a-GaZnO (Ga:Zn = 1:1), O atom (bonded to 1 Ga and 2 Zn; 2.72 Å from the defect) at interstitial H (charge +1; as a hydroxyl; nearest metals Zn at 2.5 Å, Ga at 2.5 Å, Ga at 2.5 Å, Ga at 2.6 Å and Zn at 2.8 Å)
functional: LAK on r2SCAN geometries
remark: such values missed their lab check; a learned potential made the glass; includes a lasting rearrangement of the glass
nuclear quadrupole coupling constant C_Q of ¹⁷O: 3.51 MHz

amorphous In-Ga oxide (In:Ga = 1:5), O atom (bonded to 1 In and 2 Ga; to 3 Ga without the defect; 2.06 Å from the defect) at an O vacancy holding one H (charge +1; as H on metal; the missing O was bonded to 1 In and 2 Ga; nearest metals Ga at 1.7 Å, In at 2.2 Å, Ga at 2.8 Å, Ga at 3.0 Å and Ga at 3.3 Å)
functional: HSE06 on r2SCAN geometries
remark: such values missed their lab check; a learned potential made the glass; includes a lasting rearrangement of the glass
nuclear quadrupole coupling constant C_Q of ¹⁷O: 5.84 MHz